crystal	case	method	remark	lower limit of log10 r_uptake(Ru(0001)) − log10 r_uptake(SiOCH) at 250 °C	lower limit of log10 r_uptake(Ru(0001)) − log10 r_uptake(SiOCH) at 350 °C	upper end of the range of log10(rate on Ru(0001) / rate on SiOCH) for uptake at 250 °C	upper end of the range of log10(rate on Ru(0001) / rate on SiOCH) for uptake at 350 °C
uncovered Ru(0001) compared with a SiOCH surrogate, methylated amorphous SiO2 carrying 2.8 Si-bound CH3 and 1.4 OH per nm²	initial uptake of tricarbonyl(trimethylenemethane)ruthenium after the inhibitor acetylacetone (enol) (100 Pa; a full layer wherever it stays), P_prec = 10 Pa	transition-state theory on optB88-vdW//r²SCAN+rVV10 (no better than guessing on published processes)	r2SCAN+rVV10 missed its lab check on sticking probabilities; first steps on ideal surfaces, not a film's selectivity; one patch of a glass that a learned potential made; the limits are for a further step that takes 1 s or no time; the slab may have a lower form; this approach missed its lab check on selectivity; uptake on Ru(0001) is rough; uptake on SiOCH may be too low	-0.9	-0.8	0.7	2.7